DFT results

PBEsol gives W5Ir4Ni (P4/mmm) a lowest zone-centre optic mode frequency (negative when imaginary) of 53.01 cm⁻¹. LDA gives the (100) surface plane of K2CdSnS4 (I-4) (film 14.5 angstroms in thickness) (remark: doubtful: it includes the strain energy of another functional's geometry) a surface energy per unit area of 0.32 J m⁻². PBEsol gives the (101) surface of CaNi4Sn2 (I4/mcm) (13.6 Å film) a density of states within about 0.2 eV of the Fermi energy of 0.658 states/eV per atom. HSE06 gives N(P) (next to 3 Al and 1 In) in InAl2P2Sb (Cm) (1-in-12 replacement) a calculated maximum gap around the Fermi energy of 1.034 eV and a calculated E_LUMO − E_HOMO of 1.034 eV. PBEsol predicts that the (001) surface plane of Zr3Sn (Cmcm) (film 7.7 angstroms in thickness) has an E_vac − EF of 4.10 eV. SCAN predicts that Se(O) in cubic monocalcium silicate perovskite (Pm-3m) (1-in-24 replacement) has a calculated maximum gap around the Fermi energy of 3.079 eV and a calculated E_LUMO − E_HOMO of 3.079 eV. rVV10 predicts that a sheet of TcCl3 (C2/m) (1 layer) has a cleavage energy Ecl of 0.31 J m⁻². r²SCAN-L predicts that neutral V(Ir) (site 3 of 3) in Ir3NiSi2 (P-4m2) (24-atom supercell, elemental reference states) (remark: doubtful: it includes the strain energy of another functional's geometry) has a formation energy E_f of 1.54 eV.